Computed values

Compound, Symmetry, Method, Result
CsBrF6, "R-3, #148", r2SCAN, Br quadrupolar coupling constant CQ (absolute value) 3.15 MHz; highest Br NQR frequency 1.57 MHz; electric field gradient Vzz at F 20.2 ×10²¹ V/m²; EFG asymmetry (F) 0.04
BiScB2O6, "R-3, #148", r2SCAN, Sc quadrupolar coupling constant CQ (absolute value) 7.38 MHz; highest Sc NQR frequency 1.58 MHz; electric field gradient Vzz at B 3.16 ×10²¹ V/m²; EFG asymmetry (B) 0.00; B quadrupolar coupling constant CQ (absolute value) 3.10 MHz; highest B NQR frequency 1.55 MHz
AlNi2La, "R-3m, #166", r2SCAN, Ni quadrupolar coupling constant CQ (absolute value) 22.8 MHz; highest Ni NQR frequency 11.4 MHz; electric field gradient Vzz at Al 4.10 ×10²¹ V/m²; EFG asymmetry (Al) 0.00; Al quadrupolar coupling constant CQ (absolute value) 14.5 MHz; highest Al NQR frequency 4.36 MHz
Ba3Sb2O, Cmcm, r2SCAN+rVV10, O quadrupolar coupling constant CQ (absolute value) 0.298 MHz; highest O NQR frequency 0.084 MHz
CuP4Se3I, "Cmce, #64", r2SCAN+rVV10, I quadrupolar coupling constant CQ (absolute value) 371 MHz; highest I NQR frequency 101 MHz
ZnNiFeO9P2, "Pnma, #62", r2SCAN+U, Ni quadrupolar coupling constant CQ (absolute value) 12.7 MHz; highest Ni NQR frequency 6.61 MHz; electric field gradient Vzz at Fe 1.58 ×10²¹ V/m²; EFG asymmetry (Fe) 0.23
AlGa3Pt4Ba2, "P-4m2, #115", r2SCAN, Al quadrupolar coupling constant CQ (absolute value) 1.00 MHz; highest Al NQR frequency 0.301 MHz
Tl2CuVCl6, P-3m1, r2SCAN+U+rVV10, Cl quadrupolar coupling constant CQ (absolute value) 13.3 MHz; highest Cl NQR frequency 7.39 MHz
Rb2ZrAs2O8, "P-3, #147", r2SCAN, Zr quadrupolar coupling constant CQ (absolute value) 1.45 MHz; highest Zr NQR frequency 0.436 MHz; electric field gradient Vzz at As -6.08 ×10²¹ V/m²; EFG asymmetry (As) 0.00; As quadrupolar coupling constant CQ (absolute value) 45.7 MHz; highest As NQR frequency 22.9 MHz
InRuLa2, "Cmcm, #63", r2SCAN, Ru quadrupolar coupling constant CQ (absolute value) 169 MHz; highest Ru NQR frequency 50.6 MHz; electric field gradient Vzz at In -16.2 ×10²¹ V/m²; EFG asymmetry (In) 0.12; In quadrupolar coupling constant CQ (absolute value) 303 MHz; highest In NQR frequency 50.5 MHz
V5GaB2, I4/mcm, r2SCAN, B quadrupolar coupling constant CQ (absolute value) 0.418 MHz; highest B NQR frequency 0.209 MHz
NaHSO4, "P21/c, #14", r2SCAN, H quadrupolar coupling constant CQ (absolute value) 0.200 MHz; highest H NQR frequency 0.158 MHz; electric field gradient Vzz at S 5.55 ×10²¹ V/m²; EFG asymmetry (S) 0.22; S quadrupolar coupling constant CQ (absolute value) 9.31 MHz; highest S NQR frequency 4.69 MHz